Crystal & Case & Theory & Remark & Result \\
\hline
amorphous indium gallium zinc oxide with an atomic ratio of In:Ga:Zn = 4:1:1 & O atom (bonded to 1 In, 1 Ga and 2 Zn; 3.08 Å from the defect) at an O vacancy with one H 3.7 Å away (charge -1; as H on metal; the missing O was bonded to 4 In; the metals nearest to the vacant site are Ga at 1.7 Å, In at 1.7 Å, In at 1.8 Å, In at 3.2 Å and Zn at 3.6 Å) & LAK on r²SCAN geometries & such values missed their lab check; a learned potential made the glass; it may ionize in a larger cell; metals trap two of the electrons, and in HSE06 such forms are almost never as stable as charge +1 & ¹⁷O C_Q 2.65 MHz \\
α-cristobalite SiO$_2$(101) surface with 4.9 single silanol groups/nm² & reaction O-H* + Pd(acac)2 → O-Pd(acac)* + Hacac (first ligand exchange), simulation box cross-sectional area: 1.63 nm2 & RPBE//r²SCAN+rVV10 & r2SCAN+rVV10 missed its lab check on barriers; the path ends above the lowest product, and the step's own rise may be far lower & overall E$_a$ (max. rise from any state to a later state, incl. desorption) 1.55 eV \\